We ran r²SCAN+U+rVV10 on Ba3CrO5 (No. 140) and found that its volume is 17.0 Å³ per atom. We ran r²SCAN+D4 on H4POBr (No. 8) and found that its volume is 15.2 Å³ per atom. When Ca3BeON2 (No. 123) is calculated with HSE06, the calculated band gap is 2.29 eV. We ran r2SCAN on SrRh3Zn2 (No. 191) and found that its net magnetic moment is 0.00 μB per atom. When CaMn2PdO6 (No. 65) is calculated with r²SCAN+U, the net magnetic moment is 0.00 μB per atom. When KTlPb2S3 (No. 5) is calculated with r²SCAN+rVV10, the formation energy is -0.72 eV per atom. When GdB9 (P-3m1) is calculated with r2SCAN, the density is 4.05 g/cm³, the energy above competing phases is 15 meV/atom, the cohesive energy is 6.30 eV/atom and the states at Fermi level is 0.05 per eV per atom. When YPdIn (No. 189) is calculated with r2SCAN, the net magnetic moment is 0.00 μB per atom.